With r2SCAN + defect scattering theory, we obtain for copper replacing molybdenum in MoSi$_{2}$ (space group No. 139) (remark: not checked against measurements; only the initial slope, as a whole at.% may add far less) a Tr(Δρ$_{0}$)/(3c) (c → 0) of 115 μΩ cm per at.%, a specific residual resistivity along the a axis (dilute limit) of 162 μΩ cm per at.% and a Δρ$_{0}$,c per at.% in the dilute limit of 20.3 μΩ cm per at.%.
Calculations on the reaction O-H* + Ru(EtCp)2 → O-Ru(EtCp)* + EtCpH (Ru(EtCp)2 = bis(ethylcyclopentadienyl)ruthenium) at a full inhibitor layer of (dimethylamino)trimethylsilane (bound by SiMe3(NMe2) + H* → SiC3H9* + C2H7N; 2.7 per nm²), less one molecule per cell, on native oxide of tungsten, modeled as amorphous WO$_{3}$ with 4.1 OH per nm² (in-plane cell area 1.46 nm², pressure of the gas 10 Pa) with transition-state theory on r2SCAN+rVV10 (remark: not checked against measurements; no saddle was found; one patch of a glass that a learned potential made; the products lie above the transition state; with estimated vibrations) yield a log10 of the net rate per site in s⁻¹ at 150 °C, for this reaction in the absence of competing ones of -24.0, a log10 of the net rate per site in s⁻¹ at 250 °C, for this reaction in the absence of competing ones of -19.7 and a log10 of the net rate per site in s⁻¹ at 350 °C, for this reaction in the absence of competing ones of -16.8.
Calculations on a boron–manganese defect pair ($\mathrm{B_{Si}}$–$\mathrm{Mn_{i}}$) in Si-I (charge +1, C3v symmetry, atom: the defect's B, with 4 Si and 1 Mn as neighbours) with r2SCAN yield an on-site IFC along the stiffest principal axis (rest of the lattice fixed) of 15.6 eV/Å², an on-site IFC (intermediate axis, other atoms fixed) of 8.66 eV/Å² and an on-site IFC (softest axis, other atoms fixed) of 8.53 eV/Å².
Calculations on the [WO(OH)4(H2O)]⁻ anion in water (distorted octahedral, doublet) with ωB97M-V/SMD//B3LYP-D4 with no outer waters yield a highest occupied molecular orbital (HOMO) energy of -7.235 eV, a LUMO eigenvalue (state may have diffuse character) of 0.803 eV, a Gibbs energy of solvation in a continuum solvent of -336.9 kJ mol⁻¹ and a total dipole moment (COM origin) of 8.42 D.